{"formula": "Ba1 Pb3 S1 Se5 Sr2", "sg": "#1", "xc": "PET-MAD-S 1.6 (machine-learned potential)", "formation energy per atom [eV per atom]": -1.54}
{"formula": "KCuC2", "sg": "P4/mmm", "xc": "LDA", "formation energy per atom [eV per atom]": 0.43}
{"formula": "Nb2PdNiZn2In2", "sg": "P-4m2", "xc": "r2SCAN", "formation energy per atom [eV per atom]": -0.03}
{"formula": "NiPd2Zn", "sg": "Fm-3m", "xc": "optB88-vdW", "formation energy per atom [eV per atom]": -0.28}